First-principles data

crystal; case; method; remark; ¹¹⁵In quadrupolar coupling constant C_Q [MHz]; η (EFG)
amorphous InGaZnO4 of low density (5.53 g/cm³); "In atom (with a share of the trapped electrons; neighbours O at 2.08, 2.27 and 2.52 Å; nearest metal Ga at 2.68 Å; 3.38 Å from the defect) at an O vacancy holding one H (charge -1; as H on metal; the missing O was bonded to 2 In, 1 Ga and 1 Zn; nearest metals Zn at 1.9 Å, Ga at 2.0 Å, In at 2.6 Å, In at 2.8 Å and Ga at 3.2 Å)"; r²SCAN; "such values missed their lab check, which had only other elements; a learned potential made the glass; metals trap two of the electrons, and in HSE06 such forms are almost never as stable as charge +1"; -530; 0.31